## BaHBr2 (space group No. 6)
vdW-DF2 results
conduction-band effective mass: 0.58 m_0

## Cs2BeO2 (space group No. 12)
LAK results
conduction-band effective mass: 0.43 m_0

## indium(III) sulfide (In2S3) (space group No. 36), nanosheet, 1L
HSEsol results
conduction-band effective mass: 0.27 m_0

## La2Y3SbO8I2 (space group I4mm)
DFT (PBEsol) results
conduction-band effective mass: 0.61 m_0

## InGa3Al2AsSb5 (space group No. 1)
DFT (PBEsol) results
remark: doubtful: the gap is so narrow that the bands may be inverted
conduction-band effective mass: 0.02 m_0

## Cu2HgSiSeSTe2 (space group No. 8)
MS0 results
conduction-band effective mass: 0.18 m_0

## K2HfH6 (space group No. 189)
revTPSS results
conduction-band effective mass: 1.66 m_0

## Hf2TiS5Se (space group No. 8)
r2SCAN+D3(BJ) results
remark: doubtful
conduction-band effective mass: 0.68 m_0